When Cl5 Cs1 Ge2 [Pmn2₁, orthorhombic] is calculated with DFT-HSE06, the calculated smallest direct gap is 3.48 eV and the calculated SOC-corrected band gap is 3.47 eV.
We ran DFT-HSE06 on Bi2 Cs4 Sn1 Te2 Zn1 [Pccm, orthorhombic] and found that its calculated smallest direct gap is 1.19 eV, its calculated SOC-corrected band gap is 0.84 eV, its crystal density is 4.88 g/cc and its formation energy with respect to competing phases is 12 meV atom⁻¹.
We ran DFT-HSE06 on Cs2BeGeTe4 [C2/c] and found that its calculated smallest direct gap is 1.03 eV and its calculated SOC-corrected band gap is 0.93 eV.
When ScGeAsO6 [P312] is calculated with DFT-HSE06, the calculated smallest direct gap is 5.64 eV.
We ran r2SCAN+U on Mo1 O1 [P4₂/mmc, tetragonal] and found that its calculated smallest direct gap is 0.67 eV.
We ran DFT-HSE06 on Ba3 S1 Sn1 [Pnma, orthorhombic] and found that its calculated smallest direct gap is 1.10 eV.
When Cd6 Cu3 In3 S14 Sn2 [P1, triclinic] is calculated with DFT-HSE06, the calculated smallest direct gap is 1.71 eV.
We ran DFT-HSE06 on YNbO2(SeO3)2 [Cmce] and found that its calculated smallest direct gap is 3.86 eV.
When As2 O6 Pb1 [P3̄1m, trigonal] is calculated with DFT-HSE06, the calculated smallest direct gap is 4.39 eV, the crystal density is 6.59 g/cc and the formation energy with respect to competing phases is -62 meV atom⁻¹. In the lab, it shows a density of 6.42 g/cm³ (288 K, specific gravity 15/15 C, crystalline salt).
When Ag1 Cs1 In2 Te4 [P3₁21, trigonal] is calculated with DFT-HSE06, the calculated smallest direct gap is 1.05 eV and the calculated SOC-corrected band gap is 0.82 eV.
We ran r2SCAN0 on CaLu2O4 [Fd-3m] and found that its calculated smallest direct gap is 6.59 eV, its crystal density is 7.23 g/cc and its formation energy with respect to competing phases is 38 meV atom⁻¹. In the lab, CaLu2O4 (CaFe2O4 type, Pnma) shows a density of 8.09 g/cm³ (single crystal, X-ray diffraction).
When Ag3 Ge2 P6 Si3 [I4̄3m, cubic] is calculated with DFT-HSE06, the calculated smallest direct gap is 0.94 eV.